Q: What does rev-vdW-DF2 give for loss of Cl from adsorbed Al(N(CH3)2)Cl to the Al-terminated (110) surface of D023 ZrAl3, leaving Al(N(CH3)2)*?
A: The stretched Al-Cl bond length in the TS geometry (bond breaking) is 3.43 Å, the ν‡ (magnitude of the imaginary frequency, fixed slab) is 49 cm^-1, the total net Bader charge of the adsorbed species in the TS geometry is -1.29 e and the E_ZPE(TS) − E_ZPE(IS) is -0.02 eV.

Q: What does rev-vdW-DF2 give for the reaction Al(CH3)3Cl* → Al(CH3)3* + Cl* on Al-terminated NiAl(100)?
A: The stretched Al-Cl bond length in the TS geometry (bond breaking) is 3.11 Å, the ν‡ (magnitude of the imaginary frequency, fixed slab) is 14 cm^-1, the total net Bader charge of the adsorbed species in the TS geometry is -1.20 e and the E_ZPE(TS) − E_ZPE(IS) is -0.01 eV.